Simulation summary

When the B interstitial at the coincidence-lattice interface between C54 TiSi2(001) and N-terminated TiN(111) (one solute atom per 1.38 nm², matched at 7:19 surface cells, rotated by 4.2°, TiN strained by -3.1% and -3.6%, with a the shortest axis and c the longest) is calculated with r²SCAN (remark: not checked against measurements; an idealized interface, with no sites tried inside the TiN; may depend strongly on the coverage; the host has moments that may be an artifact; the conductor would break within itself first; the fracture surfaces are metastable), the free-surface segregation energy from an interstitial site in bulk TiSi2 (negative if bound) (solute on the TiN fracture surface) is -3.33 eV.